DFT results

Crystal; Functional; Remark; Result
a single Bi adatom at a B step (with a triangular microfacet) of Pd(111); RPBE; "the same calculation in r2SCAN+rVV10 missed its lab check on barriers; the slab's magnetism may be an artefact"; "terrace hopping barrier, upper terrace 0.102 eV; diffusion barrier for hopping along the lower step edge 0.484 eV; step-edge crossing barrier for a downward hop, referenced to the adatom at the upper edge 0.775 eV; Ehrlich–Schwoebel barrier for hopping (step-descent saddle energy minus terrace saddle energy) 0.710 eV; Eex for descent of the step (from the upper edge) 0.146 eV; ESB for descent by exchange (descent transition state relative to terrace transition state) 0.082 eV"
a single W adatom at an A step (with a square microfacet) of Ag(111); RPBE; "the same calculation in r2SCAN+rVV10 missed its lab check on barriers; the adatom is metastable, as it's lower once it enters or rearranges the surface"; "terrace hopping barrier, upper terrace 0.041 eV; diffusion barrier for hopping along the lower step edge 0.377 eV; step-edge crossing barrier for a downward hop, referenced to the adatom at the upper edge 0.445 eV; Ehrlich–Schwoebel barrier for hopping (step-descent saddle energy minus terrace saddle energy) 0.389 eV; Eex for descent of the step (from the upper edge) 0.022 eV; ESB for descent by exchange (descent transition state relative to terrace transition state) -0.034 eV"
isolated Pd adatom at the A step of stepped Cu(111) (square microfacet); r2SCAN+rVV10; this method missed its lab check on barriers; "terrace hopping barrier, upper terrace 0.066 eV; diffusion barrier for hopping along the lower step edge 0.385 eV; step-edge crossing barrier for a downward hop, referenced to the adatom at the upper edge 0.831 eV; Ehrlich–Schwoebel barrier for hopping (step-descent saddle energy minus terrace saddle energy) 0.750 eV; Eex for descent of the step (from the upper edge) 0.273 eV; ESB for descent by exchange (descent transition state relative to terrace transition state) 0.192 eV"
isolated Ir adatom at the A step of stepped Os(0001) (square microfacet); r2SCAN+rVV10; this method missed its lab check on barriers; "terrace hopping barrier, upper terrace 0.761 eV; diffusion barrier for hopping along the lower step edge 1.501 eV; step-edge crossing barrier for a downward hop, referenced to the adatom at the upper edge 0.712 eV; Ehrlich–Schwoebel barrier for hopping (step-descent saddle energy minus terrace saddle energy) -0.338 eV; Eex for descent of the step (from the upper edge) 0.969 eV; ESB for descent by exchange (descent transition state relative to terrace transition state) -0.082 eV"
single Mg adatom at a close-packed step on vicinal Ir(100); r2SCAN+rVV10; this method missed its lab check on barriers; "terrace hopping barrier, upper terrace 0.656 eV; diffusion barrier for hopping along the lower step edge 0.438 eV; step-edge crossing barrier for a downward hop, referenced to the adatom at the upper edge 1.037 eV; Ehrlich–Schwoebel barrier for hopping (step-descent saddle energy minus terrace saddle energy) 0.461 eV"
Al/Al(111), single adatom at an A-type step with alternating Al and Zn edge atoms; RPBE; "the same calculation in r2SCAN+rVV10 missed its lab check on barriers; the adatom is metastable, as it's lower once it enters or rearranges the surface; the added element's arrangement is assumed"; "terrace hopping barrier, upper terrace 0.041 eV; diffusion barrier for hopping along the lower step edge 0.383 eV; Eex for descent of the step (from the upper edge) 0.000 eV; ESB for descent by exchange (descent transition state relative to terrace transition state) -0.003 eV"
single Pd adatom at a close-packed step on vicinal Mo(110); r2SCAN+rVV10; "this method missed its lab check on barriers; the slab's magnetism may be an artefact"; "terrace hopping barrier, upper terrace 0.476 eV; diffusion barrier for hopping along the lower step edge 0.337 eV; step-edge crossing barrier for a downward hop, referenced to the adatom at the upper edge 0.803 eV; Ehrlich–Schwoebel barrier for hopping (step-descent saddle energy minus terrace saddle energy) 0.497 eV; Eex for descent of the step (from the upper edge) 1.088 eV; ESB for descent by exchange (descent transition state relative to terrace transition state) 0.782 eV"
a single Rh adatom at a B step (with a triangular microfacet) of Au(111); GGA-PBEsol; "the same calculation in r2SCAN+rVV10 missed its lab check on barriers; the adatom is metastable, as it's lower once it enters or rearranges the surface; functionals disagree on its spin"; "terrace hopping barrier, upper terrace 0.139 eV; diffusion barrier for hopping along the lower step edge 0.602 eV; step-edge crossing barrier for a downward hop, referenced to the adatom at the upper edge 0.809 eV; Ehrlich–Schwoebel barrier for hopping (step-descent saddle energy minus terrace saddle energy) 0.513 eV; Eex for descent of the step (from the upper edge) 0.167 eV; ESB for descent by exchange (descent transition state relative to terrace transition state) -0.129 eV"
single Zr adatom at a close-packed step on vicinal Rh(100); GGA-PBEsol; the same calculation in r2SCAN+rVV10 missed its lab check on barriers; "terrace hopping barrier, upper terrace 0.817 eV; diffusion barrier for hopping along the lower step edge 0.567 eV; step-edge crossing barrier for a downward hop, referenced to the adatom at the upper edge 1.539 eV; Ehrlich–Schwoebel barrier for hopping (step-descent saddle energy minus terrace saddle energy) 0.951 eV; Eex for descent of the step (from the upper edge) 0.967 eV; ESB for descent by exchange (descent transition state relative to terrace transition state) 0.379 eV"
isolated Pd adatom at the A step of stepped Pt(111) (square microfacet); RPBE; the same calculation in r2SCAN+rVV10 missed its lab check on barriers; "terrace hopping barrier, upper terrace 0.190 eV; diffusion barrier for hopping along the lower step edge 0.572 eV; step-edge crossing barrier for a downward hop, referenced to the adatom at the upper edge 0.396 eV; Ehrlich–Schwoebel barrier for hopping (step-descent saddle energy minus terrace saddle energy) 0.061 eV; Eex for descent of the step (from the upper edge) 0.566 eV; ESB for descent by exchange (descent transition state relative to terrace transition state) 0.231 eV"